Calculated properties

According to DFT (PBEsol), ZrNi₂As₂ (zirconium nickel arsenide) (I4/mmm) (in the ZrNi₂P₂ lattice) has a density of states within about 0.2 eV of the Fermi level of 0.388 states/eV per atom.

At the DFT (PBEsol) level, FeAg₂CuO₄ (iron silver copper oxide) (P2/m) (sheared by +2.25% between the [010] and [001] axes) shows a density of states within about 0.2 eV of the Fermi level of 0.488 states/eV per atom, a spin polarisation near the Fermi level of -52.60 %, a largest spin moment on one atom of 1.471 μB, an energy relative to the unstrained cell of 0.412 meV/atom and a shear stress of 0.499 GPa.

According to DFT (PBEsol), VPt3 (I4/mmm) (on the lattice of VAg3) has a density of states within about 0.2 eV of the Fermi level of 1.037 states/eV per atom, a mean Fermi velocity of 2.771 10⁵ m/s, a spin polarisation near the Fermi level of 41.11 %, a largest spin moment on one atom of 0.908 μB, a magnetocrystalline anisotropy per volume (positive for an easy axis) of -0.238 MJ/m³ and an orbital moment of the most magnetic element of 0.057 μB. Experiment gives unstrained VPt3 (phase not stated) an ordered moment of 1 μB (for V, 1.7 K, atomically ordered).

At the DFT (PBEsol) level, Ti₂NbWC₃ (titanium niobium tungsten carbide) (Cm) ((001) biaxial strain, ε_∥ = +2.4%, ε_⊥ = 0) (remark: doubtful: the average over energy may be far from the value at the Fermi level itself, and can even change the other way) shows a density of states within about 0.2 eV of the Fermi level of 0.417 states/eV per atom.

At the r2SCAN meta-GGA level, MnB4 (Immm) (+1.5% shear strain between [001] and [100]) shows a density of states within about 0.2 eV of the Fermi level of 0.099 states/eV per atom, a spin polarisation near the Fermi level of -21.25 %, a largest spin moment on one atom of 0.716 μB, an energy relative to the unstrained cell of 1.272 meV/atom and a shear stress of 3.729 GPa.

According to WC, PdSn (Pnma) has a density of states within about 0.2 eV of the Fermi level of 0.250 states/eV per atom.

According to r2SCAN meta-GGA, Cd2LaRh (Cmcm) has a density of states within about 0.2 eV of the Fermi level of 0.528 states/eV per atom.

At the HSE06 hybrid DFT level, HfTi2Cr2N5 (R3m) (-3.6% biaxial strain in the (10-10) plane, other dimensions held) shows a density of states within about 0.2 eV of the Fermi level of 0.187 states/eV per atom, a spin polarisation near the Fermi level of -34.94 % and a largest spin moment on one atom of 2.394 μB.

At the vdW-DF3-opt1 level, LaRuPbSi (lanthanum ruthenium lead silicide) (P2₁/m) shows a density of states within about 0.2 eV of the Fermi level of 0.429 states/eV per atom.

According to DFT (PBEsol), ScMnSi (scandium manganese silicide) (P4/nmm) has a density of states within about 0.2 eV of the Fermi level of 0.797 states/eV per atom, a spin polarisation near the Fermi level of -17.94 %, a largest spin moment on one atom of 1.937 μB, a magnetocrystalline anisotropy (positive for an easy axis) of 0.118 meV/atom, a magnetocrystalline anisotropy per volume (positive for an easy axis) of 1.218 MJ/m³ and an orbital moment of the most magnetic element of 0.017 μB.

According to WC, intermetallic ZrHfCu (P4/mmm) has a density of states within about 0.2 eV of the Fermi level of 0.566 states/eV per atom.

According to r2SCAN meta-GGA, orthorhombic tricopper germanide ((001) biaxial strain, ε = +2%) has a density of states within about 0.2 eV of the Fermi level of 0.253 states/eV per atom, an energy relative to the unstrained cell of 4.920 meV/atom and a mean in-plane stress, positive in tension of 3.420 GPa.

At the BEEF-vdW level, intermetallic Mn₂Mo₃Pt₂Ni₃ (P4/mmm) shows a density of states within about 0.2 eV of the Fermi level of 0.847 states/eV per atom, a spin polarisation near the Fermi level of -7.24 % and a largest spin moment on one atom of 3.416 μB.

At the DFT-LDA level, rock-salt LaSb (Fm-3m) shows a density of states within about 0.2 eV of the Fermi level of 0.161 states/eV per atom, a mean Fermi velocity of 6.067 10⁵ m/s and an energy relative to the P4/mmm structure of -275.7 meV/atom.

At the DFT (PBEsol) level, γ′-Co₃Ti (uniaxially strained by -1.5% along [111]) (remark: doubtful) shows a density of states within about 0.2 eV of the Fermi level of 1.305 states/eV per atom, a spin polarisation near the Fermi level of -20.35 %, a largest spin moment on one atom of 0.202 μB, an energy relative to the unstrained cell of -4.972 meV/atom and a uniaxial stress, positive in tension of -3.987 GPa.

According to TPSS, intermetallic Ta₃W (Immm) has a density of states within about 0.2 eV of the Fermi level of 0.927 states/eV per atom and a mean Fermi velocity of 5.025 10⁵ m/s.

According to v2-sregTM, Mg₂AlSi₂ (magnesium aluminum silicide) (Immm) has a density of states within about 0.2 eV of the Fermi level of 0.335 states/eV per atom.

According to HSE06 hybrid DFT, intermetallic OsRuRh₈ (P2/m) ((100) biaxial strain, ε = -1%) (remark: doubtful: the average over energy may be far from the value at the Fermi level itself, and can even change the other way) has a density of states within about 0.2 eV of the Fermi level of 0.833 states/eV per atom.

According to LDA+U+SOC, Ce2Ir3PdSi4 (P-4m2) has a density of states within about 0.2 eV of the Fermi level of 1.216 states/eV per atom and a largest spin moment on one atom of 0.028 μB.

According to r2SCAN-L, ScPt2Ag (P4/mmm) has a density of states within about 0.2 eV of the Fermi level of 0.179 states/eV per atom and a mean Fermi velocity of 5.266 10⁵ m/s.

At the HSE06 hybrid DFT level, intermetallic BaNi₂Ga (P6₃/mmc) shows a density of states within about 0.2 eV of the Fermi level of 0.399 states/eV per atom.

At the HSE12s level, intermetallic Co₄NiPt₄Cu (Cm) (under 6 GPa) shows a density of states within about 0.2 eV of the Fermi level of 0.320 states/eV per atom, a spin polarisation near the Fermi level of -21.37 % and a largest spin moment on one atom of 2.490 μB.

At the r2SCAN meta-GGA level, Hg₂MgSSe₂ (P3̄m1) shows a density of states within about 0.2 eV of the Fermi level of 0.356 states/eV per atom.

According to r2SCAN meta-GGA, intermetallic Ti₂Co₃Ni₂Al₃ (P4mm) has a density of states within about 0.2 eV of the Fermi level of 0.585 states/eV per atom, a spin polarisation near the Fermi level of 14.25 % and a largest spin moment on one atom of 1.234 μB.

At the r2SCAN meta-GGA level, an ultrathin sheet of MoReSe₄ (molybdenum rhenium selenide) (uniaxially strained by -0.5% along a shortest lattice vector) shows a density of states within about 0.2 eV of the Fermi level of 0.486 states/eV per atom, an energy relative to the unstrained cell of 0.176 meV/atom and a uniaxial stress, positive in tension of -0.377 N/m.

According to r2SCAN meta-GGA, intermetallic Cu₂Ir (Cmcm) has a density of states within about 0.2 eV of the Fermi level of 0.802 states/eV per atom.

According to BEEF-vdW, intermetallic Ni₃AuCu₂Sn₂ (Amm2) (uniaxially strained by +3% along [001]) has a density of states within about 0.2 eV of the Fermi level of 0.544 states/eV per atom.

At the DFT (PBEsol) level, Zr₂W₂N₃ (zirconium tungsten nitride) (C2/m) (uniaxially strained by -0.8% along [100]) shows a density of states within about 0.2 eV of the Fermi level of 0.257 states/eV per atom, an energy relative to the unstrained cell of 0.699 meV/atom and a uniaxial stress, positive in tension of -2.440 GPa.

According to r2SCAN meta-GGA, intermetallic Mn₃Pt₂Fe₃ (R3̄m) (remark: not the ground state) has a density of states within about 0.2 eV of the Fermi level of 0.476 states/eV per atom, a spin polarisation near the Fermi level of -46.47 % and a largest spin moment on one atom of 3.669 μB.

According to OFR2, intermetallic Mn₂CoPt (P4/mmm) has a density of states within about 0.2 eV of the Fermi level of 0.540 states/eV per atom, a spin polarisation near the Fermi level of 71.62 % and a largest spin moment on one atom of 3.461 μB.

At the DFT-LDA level, intermetallic FeCoAl₂ (P4/mmm) shows a density of states within about 0.2 eV of the Fermi level of 0.747 states/eV per atom, a mean Fermi velocity of 2.837 10⁵ m/s, a spin polarisation near the Fermi level of -54.42 % and a largest spin moment on one atom of 0.566 μB.

At the r2SCAN meta-GGA level, CoAl₂Ge₂ (cobalt aluminum germanide) (C2/m) (in the CoAl₂Si₂ lattice) shows a density of states within about 0.2 eV of the Fermi level of 0.248 states/eV per atom.